Sr3Hg6Cd5Te2 (R-3m, no. 166) by r²SCAN+rVV10 → atomic volume 27 Å³ per atom
AgAuO2 (C2/m) by HSE06 → atomic volume 16 Å³ per atom